DFT results

formula; system; theory; remark; result
a-InGaZnO (In:Ga:Zn = 3:1:2); O atom (neighbours Zn at 1.89 Å (which has 4 O), Zn at 1.92 Å (4 O), In at 2.04 Å (5 O)), non-defective cell, melt-quench realization 1, spectrum broadened by 1 eV, photon energies calibrated using the experimental ZnO peak; r²SCAN with half a core hole; "not checked against measurements; a learned potential made the glass"; "O K-edge XAS peak cross-section (1st of 3 peaks) 0.85 Mb; σ_abs at O K-edge peak 2 of 3 0.87 Mb; O K-edge absorption cross section at the 3rd of 3 peaks 0.56 Mb"
In-Zn-O in the amorphous phase (In:Zn at. ratio 1:1); O atom (neighbours Zn at 1.93 Å (which has 4 O), In at 2.18 Å (5 O), In at 2.21 Å (6 O), In at 2.30 Å (5 O)), non-defective cell, melt-quench realization 1, spectrum broadened by 1 eV, photon energies calibrated using the experimental ZnO peak; r²SCAN with half a core hole; "not checked against measurements; a learned potential made the glass"; "O K-edge XAS peak cross-section (1st of 4 peaks) 1.31 Mb; σ_abs at O K-edge peak 2 of 4 1.04 Mb; O K-edge absorption cross section at the 3rd of 4 peaks 0.73 Mb; O K-edge absorption cross section at the 4th of 4 peaks 0.59 Mb"